Calculated properties

compound; case; theory; remark; thermodynamic energy threshold E_thr at 0 K [eV]
electron-impact ion-pair formation from gas-phase WO2I2 giving WO2I⁺ and I⁻; -; CCSD(T)//ωB97X-D3(BJ); "not checked against measurements; some of this molecule's thresholds have a large triples correction"; 9.27
the gas-phase dissociative ionization e⁻ + Zn(OH)(Me-amd) → Zn(Me-amd)⁺ + OH + 2 e⁻; Me-amd: N,N'-dimethylacetamidinato; B2GP-PLYP-D3(BJ)//ωB97X-D3(BJ); not checked against measurements; 10.75